Computed values

| formula | symmetry | method | mean atomic volume [Å³ per atom] |
|---|---|---|---|
| Cs2CeInCl6 | Pmmn, No. 59 | r2SCAN+U | 39.1 |